Formula	Symmetry	Theory	Result
Cd2(SO4)(OH)2	C2/c	DFT-r2SCAN	ΔE_f -1.40 eV atom⁻¹
K2CdP2O7	C2/c	DFT-r2SCAN	ΔE_f -2.34 eV atom⁻¹
tetragonal ThV2Si2 (001)	I4/mmm, tetragonal	DFT-r2SCAN	work function Φ 2.75 eV
orthorhombic UGaSi	Imma, orthorhombic	DFT-r2SCAN	ΔE_f -0.43 eV atom⁻¹
Pt3Au/Ir/Pd(111) surface	-	RPBE with the computational hydrogen electrode	η(ORR) 0.612 V; hydrogen overvoltage 0.12 V
hexagonal NbAu2	P6/mmm, hexagonal	DFT-r2SCAN	ρ 15.66 g/cm3; signed distance to the hull of all other phases (positive above) -29 meV atom⁻¹; E_coh per atom 4.59 eV atom⁻¹; electronic density of states at the Fermi level N(E_F) 0.27 per eV per atom
tetragonal Y2Hf2HO	P-4m2, tetragonal	DFT-PBE	average volume per atom 20.2 A^3/atom
hexagonal Zr5Ga4 (0001)	P6_3/mcm, hexagonal	DFT-r2SCAN	surface energy γ 1.83 J m-2
trigonal BaAlGeH	P3m1, trigonal	r2SCAN+rVV10	magnetization M 0.00 μB/atom
cubic Y2MgOs	Fm-3m, cubic	r2SCAN+rVV10	average volume per atom 21.9 A^3/atom
orthorhombic TlBiO2(NO3)2	I2_12_12_1, orthorhombic	r2SCAN+rVV10	calculated E_g 1.93 eV
BaYCuTe3	Cmcm	the study of doping limits (r2SCAN+rVV10, against HSE06's band edges)	VBM-referenced Fermi energy at the hole-doping limit -0.37 eV; n-type doping limit below the conduction band minimum 0.31 eV